Q: What does PBE0-D3(BJ)//ωB97X-D3(BJ) give for the gas-phase ion-pair formation e⁻ + TiMeF → TiMe⁺ + F⁻ + e⁻ (remark: not checked against measurements)?
A: The thermodynamic threshold (T = 0 K) is 9.45 eV.

Q: What does B2GP-PLYP-D3(BJ)//ωB97X-D3(BJ) give for Au⁻ formation from gaseous Au(NH$_{3}$) by electron attachment with loss of neutral NH$_{3}$ (remark: not checked against measurements)?
A: The thermodynamic threshold (T = 0 K) is -1.62 eV.

Task: estimate the B2GP-PLYP-D3(BJ)//ωB97X-D3(BJ) result for the gas-phase dissociative ionization e⁻ + Hf(NMe2)2(NEtMe) → Hf(NMe2)2⁺ + NEtMe + 2 e⁻ (remark: not checked against measurements).
Answer: thermodynamic threshold (T = 0 K) 9.49 eV

Task: estimate the r²SCAN-D4//ωB97X-D3(BJ) result for dissociative ionization of gaseous IrO$_{2}$(OH) into IrO(OH) + O⁺ + 2 e⁻ by electron impact (remark: not checked against measurements).
Answer: thermodynamic threshold (T = 0 K) 18.68 eV

Q: What does PBE0-D3(BJ)//ωB97X-D3(BJ) give for the dipolar dissociation (DD) channel e⁻ + Al(CF3)Cl2 → [CF3]⁻ + [AlCl2]⁺ + e⁻ (gas phase) (remark: not checked against measurements)?
A: The thermodynamic threshold (T = 0 K) is 9.48 eV.

Q: What does ωB97M-V//ωB97X-D3(BJ) give for the reaction CH$_{2}$(g) + e⁻ → CH⁺(g) + H(g) + 2e⁻ (remark: not checked against measurements)?
A: The thermodynamic threshold (T = 0 K) is 14.96 eV.

Task: estimate the PBE0-D3(BJ)//ωB97X-D3(BJ) result for the SH⁻ + Bi DEA channel of gaseous Bi(SH) (remark: not checked against measurements).
Answer: thermodynamic threshold (T = 0 K) 0.16 eV

Q: What does ωB97M-V//ωB97X-D3(BJ) give for the gas-phase dissociative electron attachment e⁻ + Mo(NtBu)2H → Mo(NtBu)H⁻ + NtBu (remark: not checked against measurements; a ground state's spin is unsure)?
A: The thermodynamic threshold (T = 0 K) is 3.77 eV.

Q: What does ωB97M-V//ωB97X-D3(BJ) give for the reaction SnH$_{2}$Cl$_{2}$(g) + e⁻ → SnHCl$_{2}$⁺(g) + H⁻(g) + e⁻ (remark: not checked against measurements)?
A: The thermodynamic threshold (T = 0 K) is 10.48 eV.

Task: estimate the B2GP-PLYP-D3(BJ)//ωB97X-D3(BJ) result for the gas-phase dissociative electron attachment e⁻ + tBuOH → tBu⁻ + OH (parent molecule: tert-butanol) (remark: not checked against measurements).
Answer: thermodynamic threshold (T = 0 K) 4.08 eV

Q: What does PBE0-D3(BJ)//ωB97X-D3(BJ) give for Br-atom loss on electron ionization of gaseous MoBr(CO)2 (products: Mo(CO)2⁺ + Br + 2 e⁻) (remark: not checked against measurements; a ground state's spin is unsure)?
A: The thermodynamic threshold (T = 0 K) is 10.82 eV.

Task: estimate the B2GP-PLYP-D3(BJ)//ωB97X-D3(BJ) result for the Br-loss channel forming ReBr$_{4}$⁻ in DEA to gaseous ReBr$_{5}$ (remark: not checked against measurements).
Answer: thermodynamic threshold (T = 0 K) -1.01 eV